Computed values

| formula | symmetry | system | method | remark | substitution energy E_sub [eV] |
|---|---|---|---|---|---|
| Ti5CrN6 | C2/m | tungsten substitutional on titanium (site 3 of 3), site fraction 1/15 | r2SCAN | not the ground state; doubtful: it includes the strain energy of another functional's geometry | 3.80 |